amorphous InGaZnO4 (cooled at 270 K/ps), O atom (neighbours Ga at 1.80 Å (which has 3 O), Zn at 1.89 Å (4 O), In at 2.05 Å (6 O); 2.61 Å from the defect) at an O vacancy (charge +1; the missing O was bonded to 2 In and 1 Ga; nearest metals Ga at 1.8 Å, In at 2.0 Å, In at 2.5 Å, Ga at 3.5 Å and In at 3.5 Å); HSE06 on r2SCAN geometries (remark: a learned potential made the glass; this form is never the stable one in HSE06); net s spin on the atom (in its PAW sphere): 0.007 electrons; net p spin on the atom (in its PAW sphere): 0.062 electrons
amorphous In-Ga-Zn oxide (In:Ga:Zn = 1:3:2), Zn atom (neighbours O at 1.90, 1.94, 2.02 and 2.15 Å; nearest metal Zn at 2.78 Å; 1.58 Å from the defect) at an O vacancy (charge +1; the missing O was bonded to 2 Ga and 2 Zn; nearest metals Zn at 1.6 Å, Ga at 1.8 Å, Ga at 2.3 Å, Zn at 2.4 Å and Ga at 3.4 Å); r²SCAN (remark: a learned potential made the glass; this form is never the stable one in HSE06); net s spin on the atom (in its PAW sphere): 0.011 electrons; net p spin on the atom (in its PAW sphere): 0.016 electrons; net d spin on the atom (in its PAW sphere): 0.015 electrons
amorphous In-Ga-Zn oxide (In:Ga:Zn = 1:3:6), Zn atom (neighbours O at 1.95, 1.96, 2.14 and 2.18 Å; nearest metal Zn at 2.91 Å; 1.96 Å from the defect) at an O vacancy (charge +1; the missing O was bonded to 4 Zn; nearest metals Zn at 1.9 Å, Zn at 2.0 Å, Zn at 2.3 Å, Zn at 2.5 Å and Zn at 2.6 Å); r²SCAN (remark: a learned potential made the glass; it may ionize in a larger cell; this form is never the stable one in HSE06); net s spin on the atom (in its PAW sphere): 0.028 electrons; net p spin on the atom (in its PAW sphere): 0.025 electrons; net d spin on the atom (in its PAW sphere): 0.006 electrons
a-InGaZnO (In:Ga:Zn = 1:2:1), In atom (neighbours O at 2.09, 2.14, 2.17, 2.18, 2.20 and 2.27 Å; nearest metal Zn at 3.03 Å; 4.89 Å from the defect) at an O vacancy (charge +1; the missing O was bonded to 1 In, 1 Ga and 1 Zn; nearest metals In at 1.9 Å, Zn at 2.0 Å, Ga at 2.7 Å, Zn at 3.4 Å and Ga at 3.5 Å); LAK on r2SCAN geometries (remark: a learned potential made the glass; it may ionize in a larger cell; this form is never the stable one in HSE06); net s spin on the atom (in its PAW sphere): 0.003 electrons; net p spin on the atom (in its PAW sphere): 0.001 electrons; net d spin on the atom (in its PAW sphere): 0.001 electrons
a-InGaO (In:Ga = 1:5), Ga atom (neighbours O at 1.83, 1.85, 1.86 and 1.93 Å; nearest metal In at 3.00 Å; 4.41 Å from the defect) at an O vacancy holding two H (charge +1; as H2; the missing O was bonded to 3 Ga; nearest metals Ga at 2.2 Å, Ga at 2.2 Å, Ga at 2.5 Å, In at 3.5 Å and Ga at 3.7 Å); r²SCAN (remark: a learned potential made the glass; it may ionize in a larger cell; this form is never the stable one in HSE06); net s spin on the atom (in its PAW sphere): 0.009 electrons; net p spin on the atom (in its PAW sphere): 0.005 electrons; net d spin on the atom (in its PAW sphere): 0.001 electrons